crystal & space group & functional & result \\
\hline
AlAu₂Pr & Pnma & DFT (r2SCAN) & formation energy -0.81 eV per atom \\
C₆H₈O₂N₃Cl & P2₁/c & G0W0@r2SCAN & computed least direct gap by G0W0 with spin-orbit coupling 6.07 eV; computed excess of the least direct gap over the band gap by G0W0 with spin-orbit coupling 0.00 eV \\
Ti2N2F & I4/mmm & linear response in r2SCAN & electron-phonon coupling λ in r2SCAN 0.61 \\
Co3In2Sn2 & Immm & PBEsol+DMFT at 600 K with a fixed double counting, paramagnetic & paramagnet's gap by DMFT 0.0 eV; mass enhancement by DMFT 1.67; electronic heat capacity coefficient γ by DMFT, per formula unit 28.4 mJ/(mol K²); instantaneous local moment by DMFT 1.387 μB; lasting local moment by DMFT 0.37 μB \\
SrBPO5 & P3121 & GW (G0W0@r2SCAN) & computed band gap 8.95 eV \\
AlH₆LiMg & P321 & DFT (r2SCAN) & shear modulus 35 GPa; Young's modulus 84 GPa \\
FeGeTi & P-62m & DFT (r2SCAN) & magnetic moment 0.00 μB per atom \\
AlF₆LiRb₂ & Fm-3m & DFT (r2SCAN) & volume 13.2 Å³ per atom \\
Hg3TeSe2 & Cc & r2SCAN+rVV10 & density 7.97 g/cm³; energy above competing phases 21 meV/atom; cohesive energy 1.89 eV/atom; states at Fermi level 0.01 per eV per atom \\
C₂Nb₂Ti & R-3m & r2SCAN with the coupling to phonons & Sommerfeld coefficient γ in r2SCAN 3.25 mJ/(mol K²) \\
Hf₂MoSi₂(221) & P4/mbm & DFT (r2SCAN) & surface energy 2.37 J/m² \\
Co₂Ga₃La₃ & C2/m & DFT (PBEsol) & shear modulus 34 GPa; Young's modulus 88 GPa \\